Simulation summary

Task: estimate the r2SCAN+D4 result for a (10-11) slab of Ga8Si48Te7 (space group R3m, #160) (remark: perhaps lowered by a distortion).
Answer: surface energy 1.22 J m-2

Task: estimate the DFT-PBEsol result for a (11-20) slab of Cu2Ga (space group R3m, #160) (same facet, different termination).
Answer: surface energy 1.37 J m-2